The (010) surface of ZrSi2 (space group Cmcm) (C49 structure, axes c < a < b, 22.3 Å slab, with a stepped cut in a cell of 3.67 × 7.37 Å, on one of the slab's two faces, for the Zr atom 1.40 Å below the outermost atom) was studied in DFT (r2SCAN), where its Bader charge equals 1.41 e and its shortest Zr-Si distance equals 2.679 Å.
Within hybrid DFT (HSE06), Au on Si's site in 3C-SiC (space group F-43m) (3C polytype, charge -2, spin 1/2, about Cs symmetry, nucleus: Au with 4 C at 2.14 to 2.15 Å, part of the defect, 2.14 Å from the atom with the most spin) is found to have a net spin on the atom (in its Voronoi cell) of 0.237 electrons, a net s spin on the atom (in its PAW sphere) of -0.005 electrons, a net p spin on the atom (in its PAW sphere) of 0.076 electrons and a net d spin on the atom (in its PAW sphere) of 0.143 electrons.
The reaction GeCl3* → GeCl2* + Cl* (decomposition of an adsorbed fragment; the group's Cl moves to a surface Ge atom that is two bonds from its site, and its Ge atom bonds to a surface Ge atom that is two bonds from its site) at the two atoms of one dimer (Ge-GeCl3 and Ge-Cl) on clean Ge(001)-(2×1) apart from the reaction site (2.56 nm² cell) was studied in HSE06-D3(BJ)//r2SCAN+rVV10 (remark: not checked against measurements), where its reaction energy (to the product, at the best site found) equals -0.42 eV.
The recoil ejection of Zn from the surface of bare (10-10) surface of wurtzite ZnO (kick 25° from the outward normal at a random open azimuth to the Zn atom, which has 3 Zn-O bonds to the surface and lies 0.34 Å below the highest atom, 1.34 nm² cell at 0 K, one trajectory after a recoil of 9.671 eV) was studied in r2SCAN molecular dynamics, where its magnetic moment within the Zn's atomic spheres (at 141.49 fs) equals 0.00 μB and its magnetic moment within the Zn's atomic spheres (at 180.09 fs) equals 0.00 μB.
Within RPBE-D3(0) on r2SCAN+rVV10 geometries, one H atom on free-standing monolayer H-phase WS₂ with the closest cross-face pair of S vacancies (at the transition state for passing through) is found to have a net spin moment of 1 μB.
The etch step (*N)2(*NH)SiF + HF(g) + H2O(g) → (*N)2SiF2 + *NH2 + H2O(g) (HF breaking the Si-N back bond (to *NH), with H2O as the proton's relay) on amorphous Si₃N₄ with NH₂ and NH surface densities of 4.3 and 4.3 nm⁻² (at the Si that starts bonded to F at 1.61, N at 1.70, N at 1.78 and N at 1.82 Å, whose 1.70 Å bond breaks, 1.16 nm² cell) was studied in HSE06-D3(BJ)//r2SCAN+rVV10 (remark: not checked against measurements; one patch of a glass that a learned potential made; one site of one small amorphous model; the surface is metastable, as it has a lower form), where its co-adsorption energy of both molecules before reaction (negative if bound) equals -1.60 eV.
Within TASK on r2SCAN geometries, orthorhombic Pmc2₁ MgZnO₂ with Nb at 1.3×10²¹ cm⁻³ on 6.25% of Zn sites (ordered alloy, periodic array of neutral dopants, at the undoped r2SCAN lattice, no spin-orbit coupling) (remark: not checked against measurements) is found to have a Fermi level above the conduction band edge (undoped host with as many electrons in rigid bands) of 1.021 eV and a density of states at the Fermi level (undoped host with as many electrons in rigid bands) of 2.3e+21 per eV per cm³.
Within RPBE, diffusion of the pair of substitutional Al and a vacancy on Ta sites along the (11-22) twin boundary in WC-type TaN (remark: not checked against measurements) is found to have a migration barrier (along [1-100]) of 2.51 eV and a migration barrier (along [11-2-3]) of 2.51 eV.